Simulation summary

formula; symmetry; system; functional; remark; result
BaBiHgNa; F-43m, cubic; neutral Na antisite on the Hg site, 32-atom cell; hybrid DFT (HSE06); doubtful; "theoretical width of the largest electronic gap close to EF 0.585 eV; total magnetic moment per cell 1 Bohr magnetons; maximum local spin moment 0.016 Bohr magnetons"
Al17B36Zr; R-3m, rhombohedral; -; optB88-vdW; -; electronic DOS in a window of about ±0.4 eV centered on the Fermi energy 0.115 states/eV per atom
Ba2Ag; P31m; neutral Ba vacancy (4-fold site), 27-atom cell; DFT (r2SCAN); -; electronic DOS in a window of about ±0.4 eV centered on the Fermi energy 1.054 states/eV per atom
Ca2Ta2O7 (calcium pyrotantalate); C2/m, monoclinic; Nb substitutional on Ta, 1 in 6; r2SCAN+rVV10; -; energy of substitution 0.52 eV
CsHO; Pnma, orthorhombic; -; r2SCAN+rVV10; -; theoretical smallest valence-to-conduction band gap at the same k-point 4.389 eV
AsGa4InSb4; R3m, rhombohedral; neutral As antisite on the Sb site (site 4 of 4), 30-atom cell; DFT-LDA; -; electronic DOS in a window of about ±0.4 eV centered on the Fermi energy 0.064 states/eV per atom
CoW2; I4/mcm, tetragonal; -; DFT (PBEsol); -; enthalpy of formation -0.02 eV per atom
C2Ge10Si3Sn; Cm, monoclinic; -; DFT (r2SCAN); -; atomic volume 19.7 Å^3/atom